First-principles data

(110) face of silicon whose topmost atoms each carry a single hydrogen atom, surface Si atom (bonded to 3 Si, and to O of the adsorbate; level with the adsorbate-free surface's top heavy atom) beside reacted MoO2Cl2 (turned into Cl2HMoO2 (with H from the slab, on Si)), coverage 0.80 per nm² / r2SCAN on r2SCAN+rVV10 geometries (remark: other products may be lower) / ground-state Bader charge of Si: 0.62 e / Bader charge on Si in the core-hole state, including the charge of the hole: -0.35 e
silanol-terminated SiO2 (α-cristobalite, (101) face) with 4.9 single ≡Si–OH sites per nm², Si atom (in C3H7ClSi; bonded to C and Cl, and to O of the surface) of the adsorbed product of the step O-Si(nPr)Cl2* + H → O-Si(nPr)Cl* + HCl (earlier: Si(nPr)Cl3 binds at O-H and loses Cl as HCl), coverage 0.61 per nm² / r2SCAN on r2SCAN+rVV10 geometries (remark: the product may have lower forms) / ground-state Bader charge of Si: 2.19 e / Bader charge on Si in the core-hole state, including the charge of the hole: 1.87 e / Si atomic spin moment (ground state): 0.29 μB / μ_spin(Si) with the core hole: 0.33 μB / core-hole-induced increase in the adsorbate's Bader electron count (overestimates CT): 0.28
β-Si3N4, vacancy–silicon defect pair (VN–SiN), charge 0, on the N site with 3 Si at 1.73 Å and the N site with 3 Si at 1.73 to 1.74 Å / r²SCAN (remark: leaves out electrons in basins with no nucleus) / atoms-in-molecules (AIM) charge of one silicon atom 1.0 Å from the defect's center: 1.11 e / atoms-in-molecules (AIM) charge of one silicon atom 1.5 Å from the defect's center: 2.10 e / atoms-in-molecules (AIM) charge of one silicon atom 2.0 Å from the defect's center: 2.38 e / average net Bader charge of 2 nitrogen atoms at a distance of 2.7 Å from the defect centre: -2.30 e / atoms-in-molecules (AIM) charge of one silicon atom 2.8 Å from the defect's center: 2.19 e / average net Bader charge of 2 nitrogen atoms at a distance of 2.9 Å from the defect centre: -2.31 e